When AgP₂ (#14) is calculated with DFT (r2SCAN), the effective hole mass parallel to b is 0.24 mₑ, the valence-band hole effective mass at an angle of 9° to the reciprocal axis c* is 0.29 mₑ and the valence-band hole effective mass at an angle of 9° to a is 1.6 mₑ.

We ran DFT (r2SCAN) on In₆Ir₄La (#121) and found that its wavelength at the reflectance minimum is 430 nm and its reflectance at the dip minimum is 39 %.

We ran DFT (r2SCAN) on MgNpO₆Sr₂ (#14) and found that its energy above the hull (EAH) is 0.0 meV/atom, its cohesive energy per atom is 5.90 eV atom⁻¹, its D_calc is 6.50 g/cm³ and its formation enthalpy with spin-orbit coupling is -3.256 eV atom⁻¹.

We ran DFT (r2SCAN) on NiRh5Ga6 (C2/m) and found that its interband ε2 at 3 eV is 12 and its interband ε2 at 5 eV is 5.3.

When cubic F₃RbZn is calculated with hybrid DFT (HSE06), the theoretical Eg is 6.36 eV.

When Ga₅Tb₃ (#62) is calculated with DFT (r2SCAN), the maximum ρλ over the transport axes is 40.7 ×10⁻¹⁶ Ω m².

We ran DFT (r2SCAN) on MgNi₃Si₂ (#194) and found that its shear modulus of elasticity is 73.5 GPa, its Young's modulus is 187 GPa, its negative ratio of transverse to axial strain is 0.27, its D_calc is 5.80 g/cm³, its modulus of hydrostatic compression is 126 GPa and its universal anisotropy is 0.52.

When FeIr₂ (#139) is calculated with DFT (r2SCAN), the electric field gradient (EFG) Vzz at iron nuclei is -2.02 ×10²¹ V/m² and the η of the EFG at Fe is 0.90.

We ran r2SCAN + SOC on BaSe₃ (#113) and found that its VB spin splitting is 0.00 meV and its spin-splitting energy ΔE (CB) is 1 meV.

When Ca₂RhZn₆ (#164) is calculated with DFT (r2SCAN), the C11 is 107 GPa, the C12 is 38.2 GPa, the C13 is 62.4 GPa, the C33 is 101 GPa, the C44 is 34.8 GPa and the C14 is 21.3 GPa.

We ran DFT (r2SCAN) on NiOs₃Sc₂ (#166) and found that its Fermi-level DOS projected onto Sc 3d orbitals (per eV per Sc atom) is 0.37, its Fermi-level DOS projected onto Ni 3d orbitals (per eV per Ni atom) is 0.29 and its Fermi-level DOS projected onto Os 5d orbitals (per eV per Os atom) is 0.53.

When Co₈YZr₃ (#160) is calculated with DFT (r2SCAN), the mean Bader charge on yttrium atoms is 1.46 e, the mean Bader charge on zirconium atoms is 1.39 e and the mean Bader charge on cobalt atoms is -0.70 e.

When V5Mo4Al (P4/mmm) is calculated with DFT (r2SCAN), the mean Bader charge on vanadium atoms is 0.58 e, the mean Bader charge on molybdenum atoms is -0.70 e and the mean Bader charge on aluminum atoms is -0.08 e.

We ran DFT (r2SCAN) on Al₄In₂Y₃ (#12) and found that its interband ε2 at 0.5 eV is 27, its interband ε2 at 0.75 eV is 25, its interband ε2 at 1 eV is 27, its interband ε2 at 1.25 eV is 26, its interband ε2 at 1.5 eV is 23 and its interband ε2 at 2 eV is 21.

We ran DFT (r2SCAN) on CaIr₂SiTi (#119) and found that its plasma frequency ωp is 3.65 eV, its vF,rms is 3.65 ×10⁵ m/s, its electrical resistivity times electron MFP is 14.7 ×10⁻¹⁶ Ω m², its lowest plasma frequency ωp is 3.56 eV, its max. plasma freq. is 3.69 eV and its product of resistivity and electron mean free path along the most favourable axis is 14.1 ×10⁻¹⁶ Ω m².

We ran DFT (r2SCAN) on Au₂Zn₈Zr (#71) and found that its distance between nearest zinc atoms is 2.58 Å, its minimum gold–zinc bond distance d_min is 2.67 Å and its minimum zirconium–zinc bond distance d_min is 2.77 Å.

We ran DFT (r2SCAN) on Cu₂FeNi₄ (#12) and found that its ΔEf is 0.01 eV atom⁻¹.

When CsNpTe₂ (#194) is calculated with r2SCAN+rVV10, the tellurium 5s band centre (filled states only, valence band top at zero) is -10.84 eV, the Te 5p orbital occupancy per atom is 4.7 and the tellurium 5p band centre (filled states only, valence band top at zero) is -2.33 eV.

We ran DFT (r2SCAN) on AsS₅Sc₆ (#12) and found that its mean Bader charge on scandium atoms is 1.64 e, its mean Bader charge on arsenic atoms is -1.82 e and its mean Bader charge on sulfur atoms is -1.60 e.

We ran r2SCAN+rVV10 on AuS (#12) and found that its C44 is 19.0 GPa, its C55 is 15.3 GPa, its C66 is 4.7 GPa, its C15 is -9.1 GPa, its C25 is 3.8 GPa and its C35 is -7.9 GPa.

When CoIrTa (#194) is calculated with DFT (r2SCAN), the shear modulus of elasticity is 129 GPa, the Young's modulus is 335 GPa, the negative ratio of transverse to axial strain is 0.30, the D_calc is 17.2 g/cm³, the modulus of hydrostatic compression is 275 GPa and the universal anisotropy is 0.46.

When BaHInSi (#156) is calculated with r2SCAN shifted to the HSE06 gap, the long-wavelength refractive index is 3.55, the electronic part of the relative permittivity (εel) is 12.6, the refractive index at 589 nm is 4.36, the Δn (long-wavelength limit) is 0.482, the birefringence value (Δn) at λ = 589 nm is 0.966 and the direct optical absorption onset E_onset at 1 μm⁻¹ is 1.43 eV.

We ran DFT (r2SCAN) on Mg₅Y₄Zr (#123) (remark: metallic, and in good metals electrons carry most of the heat) and found that its B/G is 1.76, its longitudinal wave speed cL is 4.86 km s⁻¹, its shear sound velocity is 2.76 km s⁻¹, its average speed of sound is 3.07 km s⁻¹, its Debye temp. is 307 K and its glass limit of κ_lat is 0.65 W m⁻¹ K⁻¹.

When C13H18N4S (P-1) is calculated with r2SCAN+rVV10 shifted to the HSE06 gap, the direct optical absorption onset E_onset at 1 μm⁻¹ is 4.72 eV, the theoretical onset–gap separation (E_onset − E_gap) is 0.01 eV, the direct optical absorption onset E_onset at 10 μm⁻¹ is 4.75 eV, the 589 nm absorption coefficient due to k-conserving transitions is 0.00 per μm and the ideal solar conversion efficiency of a 0.5 micron thick PV cell without phonon-assisted absorption is 0.0 %.